Computed values

| Compound | Space group | Case | Theory | Remark | Result |
|---|---|---|---|---|---|
| ordered Ga0.5Al0.5Sb | P-4m2 | bismuth dopant on a gallium site, ordered phase of the alloy | DD-RSH-CAM | spin-orbit coupling matters here, and is left out | transition level above valence band (+1/0) 0.51 eV; transition level below conduction band (+1/0) 0.65 eV |
| zinc-blende BP | - | chromium dopant on a boron site, charge state 0, 3 unpaired spins | PBEsol (partly with r2SCAN force constants) + T-matrix | not checked against measurements; leaves out scattering by the defect's spin or reorientation; rough, as its electronic state depends on the k-points; sensitive to a small gap between the defect's levels | lowest resonant phonon-scattering frequency (sharp or broad, from the scattering phase shifts) 2.0 THz |
| ordered Hf0.5Zr0.5O2 | Pc | complex of an yttrium dopant on a zirconium site and an yttrium dopant on a zirconium site, chemically ordered alloy, most stable configuration at every charge state | r2SCAN | the pair may not be bound; its two charges lie on unlike sites or axes; not checked against measurements | transition level above valence band (0/-2) 0.20 eV; pressure coefficient of the transition level's height above the valence band (0/-2) -9 meV/GPa; pressure coefficient of the transition level's depth below the conduction band (0/-2) 22 meV/GPa |
| monoclinic HfO2(001) between Ti3AlC(001) electrodes | - | O atom (bonded to 3 Hf at 1.98 to 2.13 Å; 3.4 Å from the defect's centre; 4.3 Å into the monoclinic HfO2(001) from the electrode's outer plane) at Nb on Hf's site (2.2 Å into the monoclinic HfO2(001) from the electrode's outer plane) in a stack | r2SCAN ΔSCF | atoms' shifts narrowly missed their lab check; one small model of the interface; the stack's own moments are left out | core-level O 1s binding-energy shift (relative to the same atom without the defect) -0.81 eV |
| a-InGaO (In:Ga = 3:1) | - | O atom (bonded to 4 In; 3.86 Å from the defect) at interstitial H (charge -1; as a hydroxyl; nearest metals In at 2.5 Å, In at 2.5 Å, In at 2.6 Å, In at 2.8 Å and In at 3.2 Å) | HSE06 on r2SCAN geometries | such values missed their lab check; a learned potential made the glass; metals trap two of the electrons, and in HSE06 such forms are almost never as stable as charge +1; includes a lasting rearrangement of the glass | quadrupole coupling C_Q of ¹⁷O 1.44 MHz |
| 2H-MoS2 | P63/mmc | complex of a fluorine dopant on a sulfur site and a nitrogen dopant on a sulfur site, 2H polytype, at the measured lattice, charge -1, Cs symmetry, local vibrational mode: the 2nd highest of 5 | RPBE | - | harmonic wavenumber 580 cm-1 |
| the reaction Cu(hfac)(cod)* → Cu(cyclo[CCH2CH2CHCHCH2CH2CH])(hfac)* + H* on Al-terminated θ-CuAl2(001) | - | cod: 1,5-cyclooctadiene, hfac: hexafluoroacetylacetonate | RPBE//rev-vdW-DF2 | this method puts whole depositions too far uphill; a bond is so stretched that an adsorbate may be little more than its pieces; the surface itself rearranges | reaction energy (each species adsorbed separately) -0.18 eV |
| amorphous Ga-Zn oxide (Ga:Zn = 1:1) | - | Ga atom (bonded to 4 O; 3.82 Å from the defect) at interstitial H (charge -1; as a hydroxyl; nearest metals Zn at 2.4 Å, Ga at 2.5 Å, Ga at 2.6 Å, Zn at 2.7 Å and Ga at 3.0 Å) | r2SCAN | not checked against measurements; a learned potential made the glass; metals trap two of the electrons; includes a lasting rearrangement of the glass; without the cell's charged background, about 0.2 eV higher per unit of positive charge; with the core hole its sign may differ | initial-state Ga 1s binding-energy shift (relative to its element's mean in the defect-free film) 0.15 eV; initial-state Ga 1s binding-energy shift (relative to the same atom without the defect) -0.10 eV |
| step CH3OH* → CH3* + OH* on the (111) surface of rhodium precovered with 1.9 (EtCp) per nm² | - | 1.57 nm² of surface per periodic cell | optB88-vdW//rev-vdW-DF2 | the same calculation in rev-vdW-DF2 missed its lab check on clean surfaces' barriers; it binds differently on the clean surface; the clean surface's cell may differ in width | energy of the transition state less that on the clean surface, both relative to the gas 0.28 eV |
| gas-phase dissociative ionization e⁻ + Nb(O)HEt2 → Nb(O)Et2⁺ + H + 2 e⁻ | - | - | PBE0-D3(BJ)//ωB97X-D3(BJ) | not checked against measurements | thermochemical threshold energy at 0 K 9.30 eV |
| adlayer of Cp on Mo/Si-terminated tetragonal MoSi2(110) | - | 1.61 nm² of surface per periodic cell | rev-vdW-DF2 | not checked against measurements; the surface itself rearranges; a forced packing, past saturation | mean formation energy per adsorbate (5.6 per nm², against CH4(g) and H2(g)) 6.17 eV |
| reaction Ru(PhEt)(chd)(g) + 7 N2H4(g) → Ru(s) + 14 HCN(g) + 16 H2(g) | - | PhEt: ethylbenzene, chd: 1,3-cyclohexadiene | CCSD(T) with measured sublimation enthalpies | - | reaction enthalpy at 298 K 10.01 eV |
| Ga2O3 (amorphous) | - | Ga atom (neighbours O at 1.82, 1.83, 1.98, 2.01 and 2.22 Å; nearest metal Ga at 2.82 Å; 2.66 Å from the defect) at an O vacancy (charge +2; the missing O was bonded to 3 Ga; nearest metals Ga at 2.4 Å, Ga at 2.7 Å, Ga at 2.8 Å, Ga at 3.0 Å and Ga at 3.0 Å) | HSE06 on r2SCAN geometries | such values missed their lab check; a learned potential made the glass | quadrupole coupling C_Q of ⁷¹Ga -35.5 MHz; field-gradient asymmetry η 0.65 |
| TS3 of the acid hydrolysis of the Si-O bond in Si(OH)F2-OSiH3 (a SiO2 cluster model) with H3O⁺ in water | - | 4 further explicit waters, etchant at 1 mol/L, associative path; at this point: H transfer | ωB97M-V/SMD//B3LYP-D4 | - | Si-O Wiberg bond order (bond to the leaving group) 0.47; intrinsic atomic orbital charge on the central Si 1.98 e; intrinsic atomic orbital charge on the leaving O -0.93 e |
| zinc-blende ZnS(110), with one H2S for each top Zn, a third of them split into SH and H | - | band of the rock of CH3 bonded to Si (the highest in wavenumber of 3 such; 3 modes per cell) at the reacting site after the step S-H* + SiMe3(NMe2) → S-SiMe3* + HNMe2, 1.2 nm² cell | PBEsol | not checked against measurements; the product may have lower forms; rough, from few k-points | infrared intensity (per cell, summed over both in-plane directions) 360 km/mol |
| beta-Si3N4 | P63/m | interstitial Ta, net spin 3 μB at charge +2 and 2 μB at charge +1 | DD-r2SCAN | such barriers missed their lab check, and real ones can be far lower | Marcus capture barrier (electron capture at charge +2) 2.40 eV |
| a-InGaO (In:Ga = 1:5) | - | O atom (neighbours Ga at 1.77 Å (which has 4 O), Ga at 1.82 Å (3 O); 2.96 Å from the defect) at an O vacancy (charge 0; the missing O was bonded to 3 Ga; nearest metals Ga at 1.5 Å, Ga at 1.5 Å, Ga at 3.4 Å, Ga at 3.7 Å and Ga at 3.7 Å) | LAK on r2SCAN geometries | such values missed their lab check; a learned potential made the glass; includes a lasting rearrangement of the glass | quadrupole coupling C_Q of ¹⁷O -5.31 MHz; field-gradient asymmetry η 0.21 |
| a-In–Ga–Zn–O with cation ratio In:Ga:Zn = 5:1:3 | - | Zn atom (bonded to 4 O; 2.47 Å from the defect) at interstitial H (charge +1; as a hydroxyl; nearest metals Zn at 2.4 Å, Zn at 2.5 Å, Zn at 2.5 Å, In at 2.6 Å and In at 2.7 Å) | LAK on r2SCAN geometries | such values missed their lab check; a learned potential made the glass; the structure isn't a minimum in HSE06; includes a lasting rearrangement of the glass | quadrupole coupling C_Q of ⁶⁷Zn 25.4 MHz |
| the aqueous cleavage of the Sc-O bond of ScF2(H2O)-OSc(OH)2(H2O) (a cluster model of Sc2O3) by HF | - | 3 further explicit waters, etchant at 1 mol/L, a path on which the metal first binds the new group | r2SCAN-D4/SMD//B3LYP-D4 | this method missed its lab check; the metal has fewer neighbors than in many solids, so may react far more easily than its film; the metal may hold too few waters; ωB97M-V's barriers on metals are below measured ones; forms with a further bridge, which can be much lower, were left out | Gibbs energy barrier at 25 °C (largest rise from the reactants or any minimum reached first) 37.8 kJ/mol; log10 of the Eyring rate per bond in s⁻¹ (25 °C, 1 mol/L of etchant) 6.2 |
| silicon at the coincidence-lattice interface between Ir(111) and the N-terminated (000-1) face of wurtzite-structure AlN | - | on the highest-compression Ir site, 1 solute per 0.77 nm², 4:3 surface-cell ratio, 30° in-plane rotation, AlN under 1% and 1% strain | r2SCAN | not checked against measurements; an idealized interface, with no sites tried inside the AlN | segregation energy from a substitutional site in bulk Ir (negative if bound) -0.03 eV |
| C-type O3Y2 | - | complex of a nitrogen dopant on an oxygen site and the oxygen vacancy, charge 0, spin 1/2, about C1 symmetry, nucleus: O with 4 Y at 2.18 to 2.35 Å, 6.21 Å from the atom with the most spin | r2SCAN on HSE06 geometries | in a test radical the isotropic part was over 25% off the all-electron value | isotropic ¹⁷O hyperfine coupling a -10.2 MHz; axial ¹⁷O hyperfine coupling b (A∥ = a + 2b) -1.53 MHz |
| CTa | Fm-3m | Br trapped at a vacancy of Ta, Br in V_Ta (5 Ta, 9 C nearby), displaced host C, solution energy with vacancy formation, μ_Br from Br2(g), μ_Ta = elemental Ta | r2SCAN | not checked against measurements | solution energy (without zero-point energy) 8.94 eV; solution energy (with zero-point energy) 8.98 eV |
| Ge dangling bond (backed by two Si and one Ge) with added OH near the interface of SiO2 on relaxed Si0.5Ge0.5(001) | - | located in Si0.5Ge0.5, interface 1 at a distance of 0.9 Å | TASK | one site in one model; shallow levels aren't counted; a lower structure may be missing | stable charge across the gap of Si0.5Ge0.5 0.00 e |
| rhombohedral AlLaO3 | - | palladium dopant on a lanthanum site | r2SCAN with HSE06 band edges | - | highest stable charge 1 e; lowest stable charge -3 e |
| the reactant complex of the gas-phase silylation Cu(iPr-amd) + SiH2Cl2 → Cu(SiHCl2) + HiPr-amd | - | singlet; HiPr-amd: N,N'-diisopropylacetamidine, iPr-amd: N,N'-diisopropylacetamidinate | ωB97X-D3(BJ) | - | H-N distance (bond that the reaction forms) 3.23 Å; H-N Mayer bond order (bond that the reaction forms) 0.00 |
| initially bare monoclinic HfO2(-111), after adding 10.7 HF per nm² | - | one impact of a neutral 25 eV Ar atom, incidence along the surface normal, lateral distance 1.26 Å to the H atom 0.3 Å below the top and 1.79 Å to the F atom 0.2 Å below the top, slab temperature 0 K | r2SCAN molecular dynamics | not checked against measurements; one trajectory, not a mean | exit angle of the reflected Ar (from the normal) 22 degrees; scattering angle of the reflected Ar (from its incident direction) 158 degrees; exit angle of the H2O ejected from the front (from the normal) 72 degrees; exit angle of the HF ejected from the front (from the normal) 64 degrees |
| Pd2Si | P-62m | vacancy-mediated migration of nickel, substitutional on the Pd site, paired with V_Pd | r2SCAN | - | Bader charge of Ni (in the lowest state) -0.17 e; magnetic moment of Ni (in the lowest state) 0 μB; relaxation volume (in the lowest state) -7.2 Å³; shortest Ni-Si distance (in the lowest state) 2.33 Å; shortest Ni-Pd distance (in the lowest state) 2.73 Å |
| InP | F-43m | ordered alloy with Be on 1 of 8 In sites, charge-neutral In7BeP8 cell with F-43m symmetry, under [111] uniaxial tensile stress, remaining stresses zero | r2SCAN | - | strain energy (at 12.5% tensile strain) 98.2 meV/atom; strain energy (at 15% tensile strain) 132.7 meV/atom; strain energy (at 17.5% tensile strain) 170.6 meV/atom; strain energy (at 18.9% tensile strain) 192.7 meV/atom; strain energy (at 19.5% tensile strain) 202.5 meV/atom; strain energy (at 20% tensile strain) 210.1 meV/atom |
| substitutional H on an O site in amorphous tin zinc oxide (Sn/Zn = 2/1) | - | site mean | HSE06 (relaxed in HSE06) + transition-state theory with r2SCAN prefactors | a learned potential made the glass; not checked against measurements | log10 of the lowest-barrier hop's rate per second (charge +1, H moves among the metals, at 100 °C) -13.0; log10 of the lowest-barrier hop's rate per second (charge +1, H moves among the metals, at 250 °C) -5.6; log10 of the lowest-barrier hop's rate per second (charge +1, H moves among the metals, at 400 °C) -1.5 |
| a-In–Ga–Zn–O with cation ratio In:Ga:Zn = 1:3:2 | - | O atom (neighbours Zn at 1.84 Å (which has 4 O), Ga at 1.96 Å (4 O), In at 2.11 Å (5 O), Zn at 2.16 Å (5 O); 2.35 Å from the defect) at interstitial H (charge -1; as H on metal; nearest metals Ga at 1.8 Å, In at 2.1 Å, Ga at 2.5 Å, Zn at 2.6 Å and Ga at 2.6 Å) | HSE06 on r2SCAN geometries | such values missed their lab check; a learned potential made the glass; usually not the lowest form at this charge | quadrupole coupling C_Q of ¹⁷O 2.63 MHz; field-gradient asymmetry η 0.48 |
| pristine surface of amorphous Al2O3 | - | surface Al atom (bonded to 3 O, and to S of the adsorbate; level with the adsorbate-free surface's top heavy atom) beside reacted EtSH (split into C2H5S (on Al) and H (on O)), adsorption density 0.90 nm⁻² | r2SCAN on r2SCAN+rVV10 geometries | one small patch, and a learned potential made the glass; other products may be lower | Bader charge of Al (ground state) 2.43 e; Bader charge of Al (with the core hole, counting its charge) 2.71 e |
| WHBr4 + BH3 → WH2Br3 + BH2Br (gas-phase ligand exchange) | - | - | ωB97X-D3(BJ) | - | reaction entropy at 298 K and 1 bar 31.9 J/(mol K); zero-point contribution to the reaction enthalpy 0.4 kJ/mol |